DFT results

r2SCAN+rVV10 run on Ag ad-cluster of 5 atoms on Si(111) with full H termination, one H to each top Si atom, lowest-energy structure lying parallel to the surface (remark: the flat form isn't level) finished: shortest intracluster Ag–Ag distance = 2.67 angstrom, shortest distance to a surface H atom = 1.90 angstrom, cluster net charge from Bader analysis = 0.12 e, net Hirshfeld spin moment of the cluster = 0.6 Bohr magnetons, cluster/support interaction energy with the isolated cluster kept at its adsorbed geometry (positive for attraction) = 1.54 eV
HSE06 run on defect complex of an oxygen vacancy and an added fluorine atom near the a-Al2O3/a-In3GaZn2O8 heterointerface, d_int = 0.4 Å (in a-Al2O3, from interface #1) (remark: one site in one model; a lower structure may be missing; not checked against measurements) finished: binding energy versus interstitial F 4.8 Å into amorphous Al2O3, positive if bound, p-type limit with EF at the a-In3GaZn2O8 VBM = 1.21 eV, EB, positive when bound, relative to interstitial F 4.8 Å deep in amorphous Al2O3, EF at the centre of the amorphous In3GaZn2O8 gap = 1.21 eV, binding energy relative to interstitial F 4.8 Å into amorphous Al2O3, bound positive, Fermi level at the amorphous In3GaZn2O8 conduction band edge = 1.21 eV